Calculated properties

PET-OMat-S (machine-learned potential) gives Sc₄AsTe₄ (C2/m) (remark: without LO-TO splitting) a highest optical phonon frequency at Γ of 240 cm^-1. SevenNet-l3i5 (machine-learned potential) predicts that Fe₂Pt₂PdNi (Cm) (remark: without LO-TO splitting) has a highest optical phonon frequency at Γ of 217 cm^-1. SevenNet-0 (machine-learned potential) gives RbBeF₃ (P2₁2₁2₁) (remark: without LO-TO splitting) a highest optical phonon frequency at Γ of 898 cm^-1. MEAM (force field) predicts that Ti₅Co (P6₃/mmc) (remark: doubtful: it relaxed to a cell whose proportions differ from the given one's by over 8%; without LO-TO splitting) has a highest optical phonon frequency at Γ of 400 cm^-1. SevenNet-l3i5+D3(BJ) (machine-learned potential) gives Ca₄AuAgN₂ (Amm2) (remark: without LO-TO splitting) a highest optical phonon frequency at Γ of 429 cm^-1. PET-OMat-S (machine-learned potential) predicts that Fe₄PtPd₂Ni₃ (P4mm) (remark: without LO-TO splitting) has a highest optical phonon frequency at Γ of 263 cm^-1. GGA-PBEsol predicts that Ti₄CrPd₃ (P4/mmm) (remark: without LO-TO splitting) has a highest optical phonon frequency at Γ of 313 cm^-1. GGA-PBEsol predicts that Ca₃TaN₃ (Cmcm) (remark: without LO-TO splitting) has a highest optical phonon frequency at Γ of 795 cm^-1. PET-MAD-S 1.6 (machine-learned potential) predicts that Ba₂ZnNAs (P2₁/m) (remark: without LO-TO splitting) has a highest optical phonon frequency at Γ of 557 cm^-1. MACE-MPA-0 (machine-learned potential) gives Ta4WC5 (C2/m) (remark: without LO-TO splitting) a highest optical phonon frequency at Γ of 645 cm^-1. PET-OMat-S (machine-learned potential) gives V₂FeGa (Ama2) (remark: without LO-TO splitting) a highest optical phonon frequency at Γ of 300 cm^-1. GGA-PBEsol gives Mn₄ZnGaC₂ (P-6m2) (remark: without LO-TO splitting) a highest optical phonon frequency at Γ of 666 cm^-1. PET-OMAD-S (machine-learned potential) predicts that ScNbSi (P4/nmm) (remark: without LO-TO splitting) has a highest optical phonon frequency at Γ of 324 cm^-1. PET-OMat-S (machine-learned potential) gives Fe₃CoNi (R3m) (remark: not the ground state; without LO-TO splitting) a highest optical phonon frequency at Γ of 292 cm^-1. PET-OMAD-S (machine-learned potential) gives NbMo (Pm-3m) (remark: without LO-TO splitting) a highest optical phonon frequency at Γ of 246 cm^-1. GGA-PBEsol predicts that Nb₅CrMn₄ (P4/mmm) (remark: without LO-TO splitting) has a highest optical phonon frequency at Γ of 297 cm^-1. GGA-PBEsol gives CaPdMnGe₂ (I-4m2) (remark: without LO-TO splitting) a highest optical phonon frequency at Γ of 241 cm^-1. MACE-MPA-0 (machine-learned potential) gives Ga₅PAs₂Sb₂ (Cm) (remark: without LO-TO splitting) a highest optical phonon frequency at Γ of 331 cm^-1. GGA-PBEsol gives Cu₂ZrS₃ (C2/m) (remark: without LO-TO splitting) a highest optical phonon frequency at Γ of 357 cm^-1. PET-MAD-S 1.6 (machine-learned potential) gives AuInBi (R-3m) (remark: without LO-TO splitting) a highest optical phonon frequency at Γ of 135 cm^-1. GGA-PBEsol predicts that Sc4RuCu2Ga (R-3m) (remark: without LO-TO splitting) has a highest optical phonon frequency at Γ of 254 cm^-1. GGA-PBEsol predicts that Pd₄AgO₈ (C2/m) (remark: without LO-TO splitting) has a highest optical phonon frequency at Γ of 562 cm^-1. GGA-PBEsol predicts that Sc₂In₃GaN₆ (C2/m) (remark: without LO-TO splitting) has a highest optical phonon frequency at Γ of 572 cm^-1. EAM (force field) gives Pt₄CuAl₃ (Fmmm) (remark: doubtful: it relaxed to a cell whose proportions differ from the given one's by over 8%; without LO-TO splitting) a highest optical phonon frequency at Γ of 309 cm^-1. GGA-PBEsol predicts that MoRuAl (I4mm) (remark: without LO-TO splitting) has a highest optical phonon frequency at Γ of 356 cm^-1. EAM (force field) gives Ni₂CuAl (I-4m2) (remark: without LO-TO splitting) a highest optical phonon frequency at Γ of 322 cm^-1. PET-MAD-S 1.6+D3(BJ) (machine-learned potential) predicts that chalcopyrite In₀.₅Ga₀.₅Sb (remark: without LO-TO splitting) has a highest optical phonon frequency at Γ of 215 cm^-1. MACE-MPA-0 (machine-learned potential) predicts that Pt₇Ag₅ (C2/m) (remark: without LO-TO splitting) has a highest optical phonon frequency at Γ of 190 cm^-1. SevenNet-0 (machine-learned potential) predicts that Au2In6Sn (P-3m1) (remark: without LO-TO splitting) has a highest optical phonon frequency at Γ of 100 cm^-1. GGA-PBEsol gives Ca₄PbTe₅ (I4/mmm) (remark: without LO-TO splitting) a highest optical phonon frequency at Γ of 186 cm^-1. GGA-PBEsol predicts that GaAlSSe₂ (Cc) (remark: without LO-TO splitting) has a highest optical phonon frequency at Γ of 468 cm^-1. SevenNet-l3i5 (machine-learned potential) predicts that Ti₅TaN₆ (C2/m) (remark: without LO-TO splitting) has a highest optical phonon frequency at Γ of 610 cm^-1.